compound, space group, method, calculated band gap Eg [eV]
AgAlP2S6, C2, HSE06, 2.74
lithium borocarbide (LiBC), "P63/mmc, #194", HSE06, 1.62
Rb2ZrS3, "Cmcm, #63", G0W0 with spin-orbit coupling, 3.35
sulvanite Cu3NbTe4, P-43m, HSE06, 1.58
Ba5Te4I4Cl2, P4/n, r2SCAN+rVV10, 1.15
NaSb(BO3)2, R-3, HSE06, 5.66
ordered KScSe1.5S0.5, "P21/m, #11", HSE06, 2.32
cadmium selenate (CdSeO4), "Pmn21, #31", r2SCAN+rVV10, 2.94